Computed values

orthorhombic yttrium scandium indium nitride Y$_3$Sc$_2$InN$_6$ (Pmm2) by hybrid DFT (HSE06) -> calculated bandgap energy 1.5 eV
Ni5As (C2/m), (110) surface, 4.1 Å film by hybrid DFT (HSE06) -> calculated bandgap energy 0.0 eV
monoclinic lithium calcium iodide Li$_2$CaI$_4$(010) surface (C2/m), 11.4-Å-thick slab by DFT (PBEsol) -> calculated bandgap energy 3.2 eV
orthorhombic Ag-In-Ga-Sn compound Ag$_2$In$_2$GaSn$_3$ (C222) by hybrid DFT (HSE06) (remark: doubtful: it relaxed to a cell whose proportions differ from the given one's by over 8%) -> calculated bandgap energy 0.0 eV
Cs2BaHg2S4 (C2/m) by SCAN0 -> calculated bandgap energy 3.1 eV
tetragonal Pd-Au-In compound PdAuIn$_4$ (P4/mmm) by r2SCAN+D3(BJ)-ATM -> calculated bandgap energy 0.0 eV
trigonal LaNiO$_6$I(11$\bar{2}$0) surface (P312), 5.2-Å-thick slab by r2SCAN+rVV10 -> calculated bandgap energy 0.7 eV
KZnP (P-6m2), (11-20) surface, 10.1 Å film by hybrid DFT (HSE06) -> calculated bandgap energy 1.7 eV
orthorhombic Y-Co compound Y$_3$Co(001) surface (Pnma), 9.3-Å-thick slab by DFT (r2SCAN) -> calculated bandgap energy 0.0 eV [lab value: bulk Y3Co (Pnma): band gap = 0 eV (a metal, no gap)]
monoclinic ThPo$_2$Br$_2$(001) surface (C2/m), 6.7-Å-thick slab by hybrid DFT (HSE06) -> calculated bandgap energy 1.5 eV
monoclinic ordered Hf$_{0.5}$Zr$_{0.5}$Se$_2$ (Pc) by hybrid DFT (HSE06) -> calculated bandgap energy 1.4 eV
CdHg4Se2Te3 (I-4m2) by r2SCAN+D4 -> calculated bandgap energy 0.0 eV
rhombohedral Mg-Zr-Rh compound MgZr$_3$Rh$_4$(11$\bar{2}$0) surface (R$\bar{3}$m), 4.6-Å-thick slab by DFT (PBEsol) -> calculated bandgap energy 0.0 eV
rhombohedral titanium indium sulfide Ti$_2$InS (R3m) by DFT (PBEsol) -> calculated bandgap energy 0.0 eV
tetragonal nickel antimonide Ni$_3$Sb(100) surface (I4/mmm), 3.7-Å-thick slab by HISS -> calculated bandgap energy 0.0 eV
monoclinic rhodium bromide RhBr$_3$ (C2/m) by HSE06+D3 -> calculated bandgap energy 2.6 eV
Sc4CNSe2 (P2/m) by DFT (r2SCAN) -> calculated bandgap energy 0.0 eV
CsNa2H2F (Immm) by HISS+SOC -> calculated bandgap energy 4.2 eV
tetragonal AgIn$_2$AsSe$_2$(100) surface (I$\bar{4}$m2), 10.7-Å-thick slab by GAM -> calculated bandgap energy 0.0 eV
orthorhombic lanthanum nickel antimonide La$_2$NiSb(010) surface (Pnma), 6.7-Å-thick slab by hybrid DFT (HSE06) -> calculated bandgap energy 0.0 eV
tetragonal Hf-Nb-Ag compound Hf$_2$NbAg(110) surface (P4/mmm), 9.5-Å-thick slab by hybrid DFT (HSE06) -> calculated bandgap energy 0.0 eV
hexagonal ordered Cs$_{0.5}$Rb$_{0.5}$YSe$_2$ (P$\bar{6}$m2) by N12-SX -> calculated bandgap energy 2.9 eV
rhombohedral potassium titanium sulfide KTiS$_2$ (R$\bar{3}$m) by DFT (PBEsol) -> calculated bandgap energy 0.0 eV
Ti2In3 (P4/m) by DFT (PBEsol) -> calculated bandgap energy 0.0 eV